r2SCAN run on KAuBr3 [C2/m] finished: cell volume per atom = 32.9 Å³ per atom
LDA run on MnPd4Cu4 [I4/mmm] finished: total magnetic moment per atom = 0.47 μB per atom
GW (G0W0 from HSE06) run on In₃AlGa₂N₆ [P1, No. 1] finished: theoretical Eg = 1.95 eV
HSE12 run on Ruddlesden-Popper Ba2SnO4 [I4/mmm], (100) surface, 6.2 Å film finished: VBM depth below vacuum = 4.97 eV